First-principles data

When an O atom (bonded to 2 Ga and 1 Zn; 2.68 Å from the defect) at interstitial H (charge +1; as a hydroxyl; nearest metals Ga at 2.5 Å, Ga at 2.6 Å, Ga at 3.1 Å, Ga at 3.4 Å and Ga at 3.5 Å) in a-GaZnO (Ga:Zn = 5:1) is calculated with DFT-r2SCAN (remark: such values missed their lab check; a learned potential made the glass), the ¹⁷O quadrupolar coupling constant C_Q is 4.63 MHz and the η (EFG) is 0.78.
We ran DFT-r2SCAN on an O atom (bonded to 3 In; 3.43 Å from the defect) at an O vacancy (charge 0; the missing O was bonded to 2 Ga; nearest metals Ga at 1.6 Å, Ga at 1.7 Å, Ga at 2.6 Å, In at 3.3 Å and In at 3.5 Å) in amorphous In-Ga oxide (In:Ga = 1:2) (remark: such values missed their lab check; a learned potential made the glass) and found that its ¹⁷O quadrupolar coupling constant C_Q is 4.72 MHz and its η (EFG) is 0.22.
When an O atom (bonded to 1 In and 2 Ga; 2.54 Å from the defect) at an O vacancy holding one H (charge -1; as H on metal; the missing O was bonded to 1 In and 3 Ga; nearest metals Ga at 1.8 Å, Ga at 2.0 Å, In at 2.5 Å, Ga at 2.5 Å and Ga at 3.1 Å) in non-crystalline In–Ga–Zn oxide with [In]:[Ga]:[Zn] = 1:4:1 is calculated with HSE06 on r²SCAN geometries (remark: such values missed their lab check; a learned potential made the glass; metals trap two of the electrons, and in HSE06 such forms are almost never as stable as charge +1), the ¹⁷O quadrupolar coupling constant C_Q is 5.98 MHz.
When an O atom (bonded to 1 Ga and 2 Zn; 3.48 Å from the defect) at an O vacancy holding one H (charge +1; as H on metal; the missing O was bonded to 2 Ga and 2 Zn; nearest metals Ga at 2.2 Å, Zn at 2.4 Å, Ga at 2.4 Å, Zn at 2.6 Å and Ga at 3.5 Å) in amorphous Ga-Zn oxide (Ga:Zn = 2:1) is calculated with HSE06 on r²SCAN geometries (remark: such values missed their lab check; a learned potential made the glass), the ¹⁷O quadrupolar coupling constant C_Q is 5.42 MHz.